First-principles data

## AgAlSe2 (space group P3m1), -1.5% uniaxial strain along [1-100]
PBEsol results
lowest optical phonon at the zone centre (negative if imaginary): 50.24 cm⁻¹

## YZnNiGe2 (space group I-4m2, tetragonal)
r2SCAN results
lowest optical phonon at the zone centre (negative if imaginary): 52.63 cm⁻¹

## TaZr2Mo5 (space group I4/mmm, tetragonal)
r2SCAN results
lowest optical phonon at the zone centre (negative if imaginary): 106.7 cm⁻¹

## YMnSi (space group P4/nmm, tetragonal)
rVV10 results
lowest optical phonon at the zone centre (negative if imaginary): 127.6 cm⁻¹

## Pt3Mg (space group Pm-3m)
r2SCAN results
lowest optical phonon at the zone centre (negative if imaginary): 117.2 cm⁻¹
electron-phonon coupling constant λ: 0.519
electrons' mean free path at 300 K: 6.318 nm

## Cr3B4 (space group Immm)
PBEsol results
lowest optical phonon at the zone centre (negative if imaginary): 190.8 cm⁻¹

## SrCO3 (strontium carbonate) (space group R3m, rhombohedral)
PBEsol results
lowest optical phonon at the zone centre (negative if imaginary): 119.4 cm⁻¹
mean electronic relative permittivity: 2.903
long-wavelength refractive index (mean over directions): 1.704
birefringence (extraordinary less ordinary index): -0.206
experimental value: SrCO3 (Pnma): refractive index 1.61 (at 589 nm); SrCO3 (strontianite, Pnma): size of the birefringence 0.148 (at 589 nm, gamma minus alpha)

## Nb2Pd3 (space group Immm, orthorhombic), +3% uniaxial deformation along [010]
MACE-MPA-0 (machine-learned potential) results
lowest optical phonon at the zone centre (negative if imaginary): 56.32 cm⁻¹

## NiCrF6 (space group R-3, rhombohedral)
r2SCAN results
remark: not the ground state
lowest optical phonon at the zone centre (negative if imaginary): -115.5 cm⁻¹

## ilmenite-type sodium metaniobate, under biaxial strain of -1% in the (0001) plane
r2SCAN results
lowest optical phonon at the zone centre (negative if imaginary): 165.2 cm⁻¹
mean electronic relative permittivity: 3.742
long-wavelength refractive index (mean over directions): 1.934
birefringence (extraordinary less ordinary index): -0.380

## ThCr2Si2-type SrCo2Si2 (space group I4/mmm, tetragonal)
HSE12 results
lowest optical phonon at the zone centre (negative if imaginary): 155.0 cm⁻¹

## MgPt5 (space group Cmmm, orthorhombic), +1.5% axial strain along [100] at fixed cross-section
EAM (force field) results
lowest optical phonon at the zone centre (negative if imaginary): 74.79 cm⁻¹